* orthorhombic perovskite sodium tantalum oxide in Pnma: DFT (r2SCAN) calculated V(dE_g/dV) -5.18 eV, band gap pressure coefficient 38.9 meV per GPa, calculated volume deformation potential of the minimum direct band gap -5.32 eV
* Sr₄Ti₃Nb₂O₁₅ in R3̄m: DFT (r2SCAN) calculated V(dE_g/dV) -2.20 eV, band gap pressure coefficient 11.4 meV per GPa, calculated volume deformation potential of the minimum direct band gap -2.25 eV